DFT results

- Si–N bond cleavage in the silicon nitride cluster model Si(NH2)2(OH)-NHSiH3 by HF with HCl in aqueous solution, with 3 extra water molecules treated explicitly, 1 mol L⁻¹ preassembled etchant, via an associative pathway: LC-ωPBE-D3(BJ)/SMD//B3LYP-D4 (remark: this method missed its lab check; the vibrations don't confirm a saddle) Gibbs energy of the second transition state relative to the separated reactants (Si-O forms, 25 °C) -82.1 kJ/mol
- aqueous cleavage of the Si-O bond of Si(OH)2-O in the ring Si(OH)2O(Si(OH)2O) (a cluster model of strained SiO2) by HF with H3O⁺, with 3 extra water molecules treated explicitly, 1 mol L⁻¹ preassembled etchant, via an associative pathway: ωB97M-V/C-PCM//B3LYP-D4 (remark: this method missed its lab check; a structure keeps a stray imaginary mode) Gibbs energy of the second transition state relative to the separated reactants (Si-O breaks and 3 H transfers, 25 °C) 8.9 kJ/mol
- Si–N bond rupture upon NH3 attack on the silicon nitride model compound Si(NH2)3-N(SiH3)2 in aqueous media, plus 3 explicit H2O, etchant conc. 1 M, proceeding associatively: ωB97M-V/SMD//B3LYP-D4 (remark: this method missed its lab check; in ωB97M-V/SMD it lies below a neighboring minimum, so is no barrier from that side) Gibbs energy of the second transition state relative to the separated reactants (Si-N forms, 25 °C) 65.7 kJ/mol
- Si-O hydrolysis step in acidic wet etching of SiO2 (modeled by the Si(OH)2F-OSiH3 cluster) with aqueous H3O⁺, plus 2 explicit H2O, etchant conc. 1 M, proceeding associatively: DLPNO-CCSD(T)/CBS//B3LYP-D4 plus ωB97M-V/SMD solvation (remark: this method missed its lab check; in ωB97M-V/SMD it lies below a neighboring minimum, so is no barrier from that side; the vibrations don't confirm a saddle; probably too high, as the hydronium must stay beside the bond) Gibbs energy of the second transition state relative to the separated reactants (H transfer, 25 °C) 80.6 kJ/mol
- hydrolysis of the Ga–As bond in the GaAs cluster model Ga(OH)2(H2O)-AsH2 by H2O in aqueous solution, neat H₂O, hydrolytic route, 6 added explicit H₂O: LC-ωPBE-D3(BJ)/SMD//B3LYP-D4 (remark: this method missed its lab check; in ωB97M-V/SMD it lies below a neighboring minimum, so is no barrier from that side; includes the metal's uptake of water; the metal may hold too few waters) Gibbs energy of the second transition state relative to the separated reactants (Ga-As breaks, 25 °C) -0.9 kJ/mol
- In(OH)2(H2O)-OIn(OH)2(H2O) + NH2OH(aq) (In–O cleavage, attack via the etchant's O, In2O3 cluster model), 3 additional explicit water molecules, 1 M etchant, pathway in which the metal first binds the incoming group: r2SCAN-D4/SMD//B3LYP-D4 (remark: this method missed its lab check; in ωB97M-V/SMD it lies below a neighboring minimum, so is no barrier from that side; includes the metal's uptake of water; the metal may hold too few waters; forms with a further bridge, which can be much lower, were left out) Gibbs energy of the second transition state relative to the separated reactants (H transfer, 25 °C) -58.6 kJ/mol
- aqueous HF/acetic acid etch step that breaks the Si-O bond of the SiO2 model cluster Si(OSiH3)2(OH)-OSiH3, with 3 extra water molecules treated explicitly, 1 mol L⁻¹ preassembled etchant, via an associative pathway: ωB97M-V/C-PCM//B3LYP-D4 (remark: this method missed its lab check; in ωB97M-V/SMD it lies below a neighboring minimum, so is no barrier from that side) Gibbs energy of the second transition state relative to the separated reactants (H transfer, 25 °C) 48.9 kJ/mol, Gibbs energy of the third transition state relative to the separated reactants (Si-O breaks, 25 °C) 49.8 kJ/mol
- Si–O bond cleavage in SiH2(OH)–OSiH3 (HSQ cluster model) by HF in aqueous solution, plus 3 explicit H2O, etchant conc. 1 M, proceeding associatively: DLPNO-CCSD(T)/CBS//B3LYP-D4 plus ωB97M-V/SMD solvation (remark: this method missed its lab check; in ωB97M-V/SMD it lies below a neighboring minimum, so is no barrier from that side) Gibbs energy of the second transition state relative to the separated reactants (H transfer, 25 °C) 40.6 kJ/mol, Gibbs energy of the third transition state relative to the separated reactants (Si-O breaks, 25 °C) 32.4 kJ/mol